Within vdW-DF2, Ba2 Cu3 La1 O7 [Pmmm] (remark: doubtful) is found to have an average DOS within approximately ±0.4 eV of the Fermi level of 0.429 states/eV per atom.
Within PBE, Mo3 O12 Te1 [Pm] (remark: doubtful) is found to have an average DOS within approximately ±0.4 eV of the Fermi level of 0.124 states/eV per atom.
Within PBEsol, As2 Ga1 Sb1 [Cm] is found to have an average DOS within approximately ±0.4 eV of the Fermi level of 0.282 states/eV per atom.
Fe3 Li4 Ni1 O8 [R-3m] was studied in WC (remark: doubtful), where its average DOS within approximately ±0.4 eV of the Fermi level equals 0.628 states/eV per atom and its spin polarisation near the Fermi level equals -63.67 %.